Simulation summary

K3Si(NO3)F6 (P6_3/mmc) was studied in r²SCAN, where its electron Frohlich coupling equals 14.8.
Within r²SCAN, SbP3O9 (C222_1) is found to have an electron Frohlich coupling of 6.93.
Within r²SCAN, Bi14Mo5O36 (C2) is found to have an electron Frohlich coupling of 5.84.
gamma-SeO2 was studied in r²SCAN+rVV10 and r²SCAN, where its electron Frohlich coupling equals 2.62, its electron polaron binding equals 160 meV, its electron polaron mass equals 2.1 m_e and its hole polaron mass equals 13 m_e.
Within r²SCAN, RhPO4 (Imma) is found to have an electron Frohlich coupling of 1.19, an electron polaron binding of 108 meV, an electron polaron mass of 1.6 m_e and a hole polaron mass of 6.2 m_e.
Ba3La2(CO3)5F2 (C2/m) was studied in r²SCAN, where its electron Frohlich coupling equals 17.1.
Within r²SCAN+rVV10 and r²SCAN, NaLuCl4 (Pbcn) is found to have an electron Frohlich coupling of 7.84.
Within r²SCAN, BaTe4O9 (C2/c) is found to have an electron Frohlich coupling of 3.26, an electron polaron binding of 166 meV and an electron polaron mass of 3.1 m_e.